Calculated properties

r²SCAN with a full core hole predicts that the O atom (of those within 4 Å) whose 1s level changes most at an O vacancy (charge +2) in indium zinc oxide (amorphous, 2 In per 1 Zn) (remark: such values missed their lab check; a learned potential made the glass; some sites aren't minima in HSE06; some sites include a lasting rearrangement of the glass) has a 1σ spread in the O K-edge centroid shift across 35 sites of 0.23 eV, a shift of the intensity-weighted mean energy of the oxygen K-edge absorption from the same atom's defect-free value, averaged across the 4 sites where the absorber is bound to 2 In and 1 Zn of -0.27 eV, a shift of the intensity-weighted mean energy of the oxygen K-edge absorption from the same atom's defect-free value, averaged across the 3 sites where the absorber is bound to 2 In and 2 Zn of 0.13 eV, an average defect-induced shift in the spectral centroid of the O K edge, same atom with and without the defect, for the 4 absorbing sites bonded to 3 In of 0.03 eV, a shift of the intensity-weighted mean energy of the oxygen K-edge absorption from the same atom's defect-free value, averaged across the 9 sites where the absorber is bound to 3 In and 1 Zn of -0.07 eV and an average defect-induced shift in the spectral centroid of the O K edge, same atom with and without the defect, for the 12 absorbing sites bonded to 4 In of -0.25 eV.